{"compound": "non-crystalline In-Ga oxide of metal composition In:Ga = 3:1", "system": "In atom (neighbours O at 2.03, 2.08, 2.11, 2.12 and 2.31 Å; nearest metal In at 3.19 Å; 2.42 Å from the defect) at an O vacancy (charge +2; the missing O was bonded to 4 In; nearest metals In at 2.4 Å, In at 2.5 Å, In at 2.6 Å, In at 3.1 Å and In at 3.2 Å)", "method": "DFT (r2SCAN)", "remark": "not checked against measurements; a learned potential made the glass; includes a lasting rearrangement of the glass; without the cell's charged background, about 0.2 eV higher per unit of positive charge; with the core hole its sign may differ", "In 1s XPS binding energy shift (initial-state approximation) referenced to the mean of all In sites in the defect-free film [eV]": -0.06, "initial-state ΔBE(In 1s) vs. the same atom without the defect [eV]": 0.47}
{"compound": "t-phase HfO₂ (space group P42/nmc) with 6.25 cation% Ti", "system": "εxx = εyy = -1% referred to the polar phase's (001) plane, this phase's own lowest-energy orientation, one SQS realization, Hf₃₀Ti₂O₆₄", "method": "DFT (PBEsol)", "remark": "not checked against measurements; the tetragonal cell is distorted, and is tetragonal only on average", "computed bandgap (counting any defect levels) [eV]": 3.3}
{"compound": "PH₃ adsorbed on tetragonal MoSi₂(110) with mixed Mo/Si termination", "method": "RPBE//rev-vdW-DF2", "remark": "the same calculation in rev-vdW-DF2 missed its lab check", "energy of adsorption (negative = exothermic) [eV]": -1.01}
{"compound": "an adlayer of atomic H on Si-terminated IrSi(011) (axes b < a < c)", "system": "1.57 nm² cell", "method": "rev-vdW-DF2", "remark": "not checked against measurements", "average formation energy per adsorbate with respect to H₂ gas, 0.6 adsorbates/nm² [eV]": -0.36, "average formation energy per adsorbate with respect to H₂ gas, 7.6 adsorbates/nm² [eV]": -0.48, "average formation energy per adsorbate with respect to H₂ gas, 10.2 adsorbates/nm² [eV]": -0.49, "average formation energy per adsorbate with respect to H₂ gas, 12.7 adsorbates/nm² [eV]": -0.44, "average formation energy per adsorbate with respect to H₂ gas, 17.8 adsorbates/nm² [eV]": -0.30}